## Cu$_2$Al$_3$ (space group P-3m1, No. 164), (0001) surface plane, 5.0 Å slab
PBEsol results
density of states within about 0.2 eV of the Fermi energy: 0.351 states/eV per atom

## W$_3$Ta$_2$MoB$_2$P$_2$ (space group Pm, No. 6)
PBE results
density of states within about 0.4 eV of the Fermi energy: 0.471 states/eV per atom
ΔH$_{mix}$ relative to W$_3$Mo$_3$B$_2$P$_2$ (Amm2) and W$_3$Ta$_3$B$_2$P$_2$ (Amm2): -11.82 meV per atom

## PbGe$_{11}$ (space group P3m1, No. 156)
r2SCAN results
remark: doubtful
density of states within about 0.4 eV of the Fermi energy: 0.084 states/eV per atom

## Bi$_2$Sb$_2$Se$_3$Te$_3$ (space group Pm, No. 6), 2D form, 1-layer
r²SCAN+rVV10 results
computed minimum vertical band gap: 0.929 eV

## TiPdSi$_2$ (space group Pmn2$_1$, No. 31)
PBE results
density of states within about 0.2 eV of the Fermi energy: 0.436 states/eV per atom

## Ge$_3$Si$_3$N$_8$ (space group R-3m, No. 166), neutral antisite Si on the Ge sublattice, 28 atoms per supercell
PBE results
computed largest spacing between adjacent energy levels near the Fermi level: 1.708 eV
computed HOMO-LUMO energy gap ΔE$_{HL}$: 1.708 eV

## Zn$_2$HfO$_4$ (space group Fd-3m, No. 227)
HSE06@PBE results
computed largest spacing between adjacent energy levels near the Fermi level: 4.333 eV
computed HOMO-LUMO energy gap ΔE$_{HL}$: 4.333 eV

## RuSbAs (space group Pmn2$_1$, No. 31), neutral As vacancy defect, 24-atom supercell, -1% in-plane biaxial strain, (010)-oriented in the ordered crystal's frame, pure-element reservoirs
PBE results
ΔE$_f$: 3.31 eV